{"compound": "InGeTe3", "space_group": "#148", "method": "HSE", "computed Eg (direct) [eV]": 1.04}